DFT results

When Hg-doped GaAs (F-43m, 6.9×10²⁰ cm⁻³, 3.12% of Ga sites substituted) (periodic array of neutral dopants, at the undoped r2SCAN lattice, no spin-orbit coupling) is calculated with TASK on r²SCAN geometries (remark: not checked against measurements), the shift of the valence band maximum on doping, referenced to the host atomic cores is 0.168 eV, the Bloch character retained by the valence band edge is 88 %, the Hg share of the VB edge is 5.0 %, the doping-induced conduction band edge shift (aligned at the host cores) is 0.035 eV, the retained spectral weight at the conduction band minimum (CBM) is 96 % and the Hg contribution to the conduction band minimum is 0.4 %. When 2H-MoTe2 (P63/mmc) with Tc on 4.17% of the Mo sites (5.4×10²⁰ cm⁻³) (bulk layered crystal, periodic array of neutral dopants, at the undoped r2SCAN+rVV10 lattice, site symmetry mm2, no spin-orbit coupling) is calculated with r²SCAN on r²SCAN+rVV10 geometries (remark: not checked against measurements; another form is close in energy, and other methods may prefer it), the shift of the valence band maximum on doping, referenced to the host atomic cores is -0.025 eV, the Bloch character retained by the valence band edge is 94 %, the Tc share of the VB edge is 5.0 %, the VBM spin splitting (minority − majority) is 0.045 eV, the doping-induced conduction band edge shift (aligned at the host cores) is -0.028 eV and the retained spectral weight at the conduction band minimum (CBM) is 83 %. We ran TASK on r²SCAN geometries on GaN:Bi (P63mc, [Bi] = 1.2×10²¹ cm⁻³, 2.78% of N sites) (periodic array of neutral dopants, at the undoped r2SCAN lattice, no spin-orbit coupling) (remark: not checked against measurements) and found that its shift of the valence band maximum on doping, referenced to the host atomic cores is -0.149 eV, its Bloch character retained by the valence band edge is 79 %, its Bi share of the VB edge is 1.0 %, its doping-induced conduction band edge shift (aligned at the host cores) is -0.008 eV, its retained spectral weight at the conduction band minimum (CBM) is 92 % and its Bi contribution to the conduction band minimum is 0.8 %. We ran LAK on r²SCAN geometries on cubic ZnS (F-43m) with Br on 1.56% of the S sites (4.0×10²⁰ cm⁻³) (periodic array of neutral dopants, at the undoped r2SCAN lattice, no spin-orbit coupling) (remark: not checked against measurements) and found that its shift of the valence band maximum on doping, referenced to the host atomic cores is -0.020 eV, its Bloch character retained by the valence band edge is 97 %, its Br share of the VB edge is 0.3 %, its doping-induced conduction band edge shift (aligned at the host cores) is -0.036 eV, its retained spectral weight at the conduction band minimum (CBM) is 99 % and its Br contribution to the conduction band minimum is 0.8 %. When GaN:Cl (P63mc, [Cl] = 1.2×10²¹ cm⁻³, 2.78% of N sites) (periodic array of neutral dopants, at the undoped r2SCAN lattice, no spin-orbit coupling) is calculated with DFT (r2SCAN) (remark: not checked against measurements), the shift of the valence band maximum on doping, referenced to the host atomic cores is -0.083 eV, the Bloch character retained by the valence band edge is 93 %, the Cl share of the VB edge is 0.3 %, the doping-induced conduction band edge shift (aligned at the host cores) is -0.131 eV, the retained spectral weight at the conduction band minimum (CBM) is 97 % and the Cl contribution to the conduction band minimum is 0.7 %. We ran LAK on r²SCAN geometries on InGaZnO₄ (R3m) containing 1.4×10²¹ cm⁻³ of La_Ga defects (11.1% of Ga sites) (crystal with Ga and Zn in separate layers, periodic array of neutral dopants, at the undoped r2SCAN lattice, no spin-orbit coupling) (remark: not checked against measurements) and found that its shift of the valence band maximum on doping, referenced to the host atomic cores is 0.024 eV, its Bloch character retained by the valence band edge is 93 %, its La share of the VB edge is 0.1 %, its doping-induced conduction band edge shift (aligned at the host cores) is 0.158 eV, its retained spectral weight at the conduction band minimum (CBM) is 89 % and its La contribution to the conduction band minimum is 1.1 %. We ran LAK on r²SCAN geometries on α-Ga2O3 (R-3c) with Hf on 6.25% of the Ga sites (2.6×10²¹ cm⁻³) (periodic array of neutral dopants, at the undoped r2SCAN lattice, no spin-orbit coupling) (remark: not checked against measurements) and found that its shift of the valence band maximum on doping, referenced to the host atomic cores is -0.133 eV, its Bloch character retained by the valence band edge is 93 %, its Hf share of the VB edge is 0.3 %, its doping-induced conduction band edge shift (aligned at the host cores) is 0.102 eV, its retained spectral weight at the conduction band minimum (CBM) is 96 % and its Hf contribution to the conduction band minimum is 1.3 %. When R3m InGaZnO4 with 11.1% of the Zn atoms replaced by B (1.4×10²¹ cm⁻³) (crystal with separate Ga and Zn layers, neutral dopants in a periodic supercell, undoped r2SCAN lattice parameters, Cs site symmetry, without SOC) is calculated with DFT (r2SCAN) (remark: not checked against measurements; another form is close in energy, and other methods may prefer it), the shift of the valence band maximum on doping, referenced to the host atomic cores is -0.096 eV, the Bloch character retained by the valence band edge is 68 %, the B share of the VB edge is 0.0 %, the doping-induced conduction band edge shift (aligned at the host cores) is -0.090 eV, the retained spectral weight at the conduction band minimum (CBM) is 97 % and the B contribution to the conduction band minimum is 0.7 %. We ran DFT (r2SCAN) on crystalline BAs (F-43m) containing 6.25 Si_As impurities per hundred As sites (2.3×10²¹ cm⁻³) (periodic array of neutral dopants, at the undoped r2SCAN lattice, no spin-orbit coupling) (remark: not checked against measurements) and found that its shift of the valence band maximum on doping, referenced to the host atomic cores is 0.193 eV, its Bloch character retained by the valence band edge is 97 %, its Si share of the VB edge is 4.3 %, its doping-induced conduction band edge shift (aligned at the host cores) is 0.121 eV, its retained spectral weight at the conduction band minimum (CBM) is 99 % and its Si contribution to the conduction band minimum is 2.3 %. We ran TASK on r²SCAN geometries on crystalline AlSb (F-43m) containing 6.25 O_Sb impurities per hundred Sb sites (1.1×10²¹ cm⁻³) (periodic array of neutral dopants, at the undoped r2SCAN+rVV10 lattice, site symmetry 3m, no spin-orbit coupling) (remark: not checked against measurements) and found that its shift of the valence band maximum on doping, referenced to the host atomic cores is -0.031 eV, its Bloch character retained by the valence band edge is 65 %, its O share of the VB edge is 0.9 %, its VBM spin splitting (minority − majority) is -0.037 eV, its doping-induced conduction band edge shift (aligned at the host cores) is -0.005 eV and its retained spectral weight at the conduction band minimum (CBM) is 68 %. When niobium-doped α-Ga₂O₃ (R-3c), 6.25% Ga-site substitution, 2.6×10²¹ cm⁻³ (periodic array of neutral dopants, at the undoped r2SCAN lattice, no spin-orbit coupling) is calculated with DFT (r2SCAN) (remark: not checked against measurements; dopant states pin the Fermi level, so the carrier count is an estimate), the shift of the valence band maximum on doping, referenced to the host atomic cores is -0.086 eV, the Bloch character retained by the valence band edge is 94 %, the Nb share of the VB edge is 0.2 %, the VBM spin splitting (minority − majority) is 0.014 eV, the doping-induced conduction band edge shift (aligned at the host cores) is 0.211 eV and the retained spectral weight at the conduction band minimum (CBM) is 93 %. We ran LAK on r²SCAN geometries on ZnSe (F-43m) with Na on 3.12% of the Zn sites (6.9×10²⁰ cm⁻³) (periodic array of neutral dopants, at the undoped r2SCAN lattice, no spin-orbit coupling) (remark: not checked against measurements) and found that its shift of the valence band maximum on doping, referenced to the host atomic cores is 0.076 eV, its Bloch character retained by the valence band edge is 93 %, its Na share of the VB edge is 0.1 %, its doping-induced conduction band edge shift (aligned at the host cores) is 0.099 eV, its retained spectral weight at the conduction band minimum (CBM) is 96 % and its Na contribution to the conduction band minimum is 0.1 %. We ran DFT (r2SCAN) on Mn-doped InP (F-43m, 6.1×10²⁰ cm⁻³, 3.12% of In sites substituted) (periodic array of neutral dopants, at the undoped r2SCAN+rVV10 lattice, site symmetry -43m, no spin-orbit coupling) (remark: not checked against measurements) and found that its shift of the valence band maximum on doping, referenced to the host atomic cores is 0.080 eV, its Bloch character retained by the valence band edge is 81 %, its Mn share of the VB edge is 8.6 %, its VBM spin splitting (minority − majority) is -0.302 eV, its doping-induced conduction band edge shift (aligned at the host cores) is 0.066 eV and its retained spectral weight at the conduction band minimum (CBM) is 98 %. We ran LAK on r²SCAN geometries on Cl-doped CdTe (F-43m, 4.5×10²⁰ cm⁻³, 3.12% of Te sites substituted) (periodic array of neutral dopants, at the undoped r2SCAN+rVV10 lattice, no spin-orbit coupling) (remark: not checked against measurements) and found that its shift of the valence band maximum on doping, referenced to the host atomic cores is -0.062 eV, its Bloch character retained by the valence band edge is 95 %, its Cl share of the VB edge is 0.4 %, its doping-induced conduction band edge shift (aligned at the host cores) is -0.161 eV, its retained spectral weight at the conduction band minimum (CBM) is 92 % and its Cl contribution to the conduction band minimum is 1.5 %. We ran LAK on r²SCAN geometries on ZnO:Bi (P63mc, [Bi] = 2.6×10²¹ cm⁻³, 6.25% of Zn sites) (periodic array of neutral dopants, at the undoped r2SCAN lattice, no spin-orbit coupling) (remark: not checked against measurements) and found that its shift of the valence band maximum on doping, referenced to the host atomic cores is 0.055 eV, its Bloch character retained by the valence band edge is 76 %, its Bi share of the VB edge is 0.0 %, its doping-induced conduction band edge shift (aligned at the host cores) is 0.643 eV, its retained spectral weight at the conduction band minimum (CBM) is 63 % and its Bi contribution to the conduction band minimum is 9.3 %. We ran TASK on r²SCAN geometries on Hf-doped InP (F-43m, 6.1×10²⁰ cm⁻³, 3.12% of In sites substituted) (periodic array of neutral dopants, at the undoped r2SCAN+rVV10 lattice, no spin-orbit coupling) (remark: not checked against measurements) and found that its shift of the valence band maximum on doping, referenced to the host atomic cores is -0.097 eV, its Bloch character retained by the valence band edge is 93 %, its Hf share of the VB edge is 1.8 %, its VBM spin splitting (minority − majority) is 0.012 eV, its doping-induced conduction band edge shift (aligned at the host cores) is 0.045 eV and its retained spectral weight at the conduction band minimum (CBM) is 96 %. We ran DFT (r2SCAN) on AlN (P63mc) with Sb on 2.78% of the N sites (1.3×10²¹ cm⁻³) (periodic array of neutral dopants, at the undoped r2SCAN lattice, no spin-orbit coupling) (remark: not checked against measurements) and found that its shift of the valence band maximum on doping, referenced to the host atomic cores is -0.167 eV, its Bloch character retained by the valence band edge is 84 %, its Sb share of the VB edge is 1.8 %, its doping-induced conduction band edge shift (aligned at the host cores) is -0.087 eV, its retained spectral weight at the conduction band minimum (CBM) is 84 % and its Sb contribution to the conduction band minimum is 0.8 %. We ran LAK on r²SCAN geometries on InN (P63mc) with Ge on 1.39% of the In sites (4.5×10²⁰ cm⁻³) (periodic array of neutral dopants, at the undoped r2SCAN lattice, no spin-orbit coupling) (remark: not checked against measurements) and found that its shift of the valence band maximum on doping, referenced to the host atomic cores is -0.021 eV, its Bloch character retained by the valence band edge is 97 %, its Ge share of the VB edge is 0.1 %, its doping-induced conduction band edge shift (aligned at the host cores) is -0.039 eV, its retained spectral weight at the conduction band minimum (CBM) is 99 % and its Ge contribution to the conduction band minimum is 0.7 %. We ran DFT (r2SCAN) on 4H-SiC (space group P6₃mc) in which Be replaces 2.78% of the Si atoms (1.3×10²¹ cm⁻³) (periodic array of neutral dopants, site beside 4 C (hexagonal), at the undoped r2SCAN lattice, site symmetry 3m, no spin-orbit coupling) (remark: not checked against measurements; another form is close in energy, and other methods may prefer it) and found that its shift of the valence band maximum on doping, referenced to the host atomic cores is 0.297 eV, its Bloch character retained by the valence band edge is 58 %, its Be share of the VB edge is 4.4 %, its VBM spin splitting (minority − majority) is 0.157 eV, its doping-induced conduction band edge shift (aligned at the host cores) is 0.136 eV and its retained spectral weight at the conduction band minimum (CBM) is 99 %. We ran HSE06 on r²SCAN geometries on heavily titanium-doped 4H-SiC (P6_3mc) with 1.56% carbon-site substitution (7.6×10²⁰ cm⁻³) (periodic array of neutral dopants, site beside 4 Si (quasi-cubic), at the undoped r2SCAN lattice, site symmetry m, no spin-orbit coupling) (remark: not checked against measurements) and found that its shift of the valence band maximum on doping, referenced to the host atomic cores is -0.089 eV, its Bloch character retained by the valence band edge is 86 %, its Ti share of the VB edge is 1.4 %, its doping-induced conduction band edge shift (aligned at the host cores) is 0.068 eV, its retained spectral weight at the conduction band minimum (CBM) is 75 % and its Ti contribution to the conduction band minimum is 9.5 %. When Sb-doped 2H-MoS₂ (P63/mmc) with 1% of S sites substituted (3.7×10²⁰ cm⁻³) (bulk layered crystal, periodic array of neutral dopants, at the undoped r2SCAN+rVV10 lattice, no spin-orbit coupling) is calculated with TASK on r²SCAN+rVV10 geometries (remark: not checked against measurements), the shift of the valence band maximum on doping, referenced to the host atomic cores is 0.046 eV, the Bloch character retained by the valence band edge is 97 %, the Sb share of the VB edge is 1.5 %, the doping-induced conduction band edge shift (aligned at the host cores) is 0.000 eV, the retained spectral weight at the conduction band minimum (CBM) is 97 % and the Sb contribution to the conduction band minimum is 0.3 %. When 2H-WS₂:Sb (P63/mmc, 6.25% S-site substitution, [Sb] = 2.3×10²¹ cm⁻³) (bulk layered crystal, periodic array of neutral dopants, at the undoped r2SCAN+rVV10 lattice, no spin-orbit coupling) is calculated with TASK on r²SCAN+rVV10 geometries (remark: not checked against measurements; its carriers are neither clearly free nor bound), the shift of the valence band maximum on doping, referenced to the host atomic cores is 0.201 eV, the Bloch character retained by the valence band edge is 92 %, the Sb share of the VB edge is 4.1 %, the VBM spin splitting (minority − majority) is 0.056 eV, the doping-induced conduction band edge shift (aligned at the host cores) is -0.001 eV and the retained spectral weight at the conduction band minimum (CBM) is 90 %. When hydrogen-doped α-Ga₂O₃ (R-3c), 2.08% O-site substitution, 1.3×10²¹ cm⁻³ (periodic array of neutral dopants, at the undoped r2SCAN lattice, no spin-orbit coupling) is calculated with TASK on r²SCAN geometries (remark: not checked against measurements), the shift of the valence band maximum on doping, referenced to the host atomic cores is -0.039 eV, the Bloch character retained by the valence band edge is 93 %, the H share of the VB edge is 0.1 %, the doping-induced conduction band edge shift (aligned at the host cores) is 0.104 eV, the retained spectral weight at the conduction band minimum (CBM) is 95 % and the H contribution to the conduction band minimum is 1.1 %. We ran HSE06 on r²SCAN geometries on ZnSe (F-43m) with Li on 6.25% of the Zn sites (1.4×10²¹ cm⁻³) (periodic array of neutral dopants, at the undoped r2SCAN lattice, no spin-orbit coupling) (remark: not checked against measurements) and found that its shift of the valence band maximum on doping, referenced to the host atomic cores is 0.095 eV, its Bloch character retained by the valence band edge is 98 %, its Li share of the VB edge is 0.6 %, its doping-induced conduction band edge shift (aligned at the host cores) is 0.201 eV, its retained spectral weight at the conduction band minimum (CBM) is 96 % and its Li contribution to the conduction band minimum is 0.6 %.